| crystal | space group | system | theory | remark | result |
|---|---|---|---|---|---|
| O1-NiO2 | No. 164 | silicon substitutional on nickel, site fraction 1/9 | r²SCAN+D3(BJ) | - | a-axis length 2.759 Å; mean dopant–neighbour distance over the 6 closest atoms 1.789 Å; volumetric strain based on volume per atom -0.278 % |
| TlFeS2 | No. 12 | (100) surface plane, t_film = 10.1 Å | r²SCAN+rVV10 | not the ground state; doubtful | E_surf 0.40 J m-2 |
| Li2TlAsSe2S2 | No. 42 | - | LDA | - | atomic volume 21.6 Å³/atom |
| K2TeSe3 | No. 14 | (001) surface plane, t_film = 18.8 Å | HSE06 | - | E_surf 0.10 J m-2 |
| NiCu3Al | No. 160 | (11-20) surface plane, t_film = 6.5 Å | SevenNet-l3i5 (machine-learned potential) | - | E_surf 1.65 J m-2 |
| Hf2ZrSe6 | - | neutral Se vacancy (next to 2 Hf and 1 Zr) in a sheet, 27-atom cell | HSE06 | - | E_vac − E_VBM 4.74 eV |
| Sn5Ge3O8 | Pmm2 | Pb substituting for Sn (site 4 of 5), 1 in 10 | rev-vdW-DF2 | - | calculated largest energy gap near the Fermi level 0.576 eV; calculated HOMO-LUMO energy gap ΔEHL 0.576 eV |
| Al5Se8 | No. 216 | (001) surface plane, t_film = 15.6 Å | TM | - | vacuum work function 5.59 eV |